According to r²SCAN+rVV10, the etch step (*O)3Si(OH) + HCOOH(g) → (*O)2Si(OCHO)(OH) + *OH (HCOOH breaking the Si-O back bond) on amorphous SiO2 with 4.1 OH per nm² (at the Si that starts bonded to O at 1.59, O at 1.62, O at 1.64 and O at 1.65 Å, whose 1.62 Å bond breaks, 1.45 nm² cell) (remark: one patch of a glass that a learned potential made; one site of one small amorphous model; the surface is metastable, as it has a lower form) has a zero-point correction to the adsorption energy before reaction of 0.05 eV and a zero-point correction to the reaction energy (from the separated reactants to the product) of 0.01 eV.

At the r²SCAN+rVV10 level, the etch step (*Si)SiCl3 + HCl(g) → *SiH + SiCl4(g) (HCl breaking the last Si-Si back bond; once the site has reacted with 2 Cl2; Ge in place of one of the site's Si neighbours) on Si(100)-(2×1) slab fully Cl-capped at the dimers, one Cl per dimer atom (cell area 1.18 nm²) (remark: includes the strain of a crowded layer) shows a zero-point correction to the adsorption energy before reaction of 0.03 eV.